Computed values

Rb3LaIrO6 [R-3c] was studied in r2SCAN, where its energy above competing phases equals 20 meV/atom.